At the HSE06 level, cubic Ru2AlSi [Fm-3m] (uniaxial [110] strain of -0.5%) shows a V/N of 12.5 Å^3/atom.